Calculated properties

compound  case  functional  remark  base-10 logarithm of the surface mass-transport coefficient δD in cm³ s⁻¹ across [-110] at 100 °C, stoichiometric material  base-10 logarithm of the surface mass-transport coefficient δD in cm³ s⁻¹ across [-110] at 300 °C, stoichiometric material  base-10 logarithm of the surface mass-transport coefficient δD in cm³ s⁻¹ across [-110] at 400 °C, stoichiometric material
W adatom on the Si/W-terminated (110) surface of C11b WSi2  non-reconstructed surface  PBEsol + transition-state theory with r²SCAN vibrations  the same calculation in r2SCAN missed its lab check on pure metals' adatoms; its lowest form is W on Si's site plus Si adatom; this ideal face wouldn't be stable in equilibrium; may not be converged with the cell's size  -64.1  -45.1  -39.9